DFT results

Task: estimate the r2SCAN result for a Cu_Ni^0 center in Cu4Ag2Ni in No. 107 (cell size N_atoms = 35).
Answer: density of states within about 0.4 eV of the Fermi energy 0.369 states/eV per atom